First-principles data

| compound | symmetry | system | functional | result |
|---|---|---|---|---|
| tetragonal Tm$_{2}$CoIn$_{8}$ | P4/mmm | - | r2SCAN | μ$_{net}$ without 4f moments 0.00 μB per formula unit |
| Chevrel-phase LaMo$_{6}$S$_{8}$ | - | - | r2SCAN | cell volume per atom 18.8 A^3/atom |
| CuInSiSe4 | I-4 | - | r2SCAN+rVV10 | one-dimensional rms displacement of Cu atoms at 298 K 0.134 Å; one-dimensional rms displacement of In atoms at 298 K 0.111 Å; one-dimensional rms displacement of Si atoms at 298 K 0.102 Å; one-dimensional rms displacement of Se atoms at 298 K 0.109 Å |
| orthorhombic SrCa$_{3}$Te$_{4}$ | Cmmm | T = 300 K | r2SCAN+rVV10 | percentage ratio of third-order to harmonic forces under classical thermal sampling 20; 100 × τ$_{4ph}$⁻¹/τ$_{total}$⁻¹ for heat-carrying modes 10; off-diagonal contribution to lattice thermal conductivity in percent 2 |